First-principles data

## AuGaSe2 (P3m1), on the lattice of AuInSe2
GGA-PBE results
remark: doubtful
mean Fermi velocity: 4.014 10⁵ m/s

## tetragonal potassium lanthanum iridium oxide KLaIrO4 (I4mm, no. 107)
GGA-PBEsol results
lattice constant a: 3.905 Å
lattice constant c: 12.51 Å
density: 7.557 g/cm³
mean distance to the nearest neighbour: 2.105 Å

## Na2KS3 (Amm2)
GGA-PBE results
hole mass (harmonic mean over directions): 1.433 m_e

## tetragonal Rh-Cu compound Rh2Cu (I4/mcm, no. 140), biaxially strained by +1.5% in the (100) plane, cell otherwise fixed
DFT-LDA results
density of states within about 0.2 eV of the Fermi level: 1.726 states/eV per atom
spin polarisation near the Fermi level: -0.30 %
largest spin moment on one atom: 0.684 μB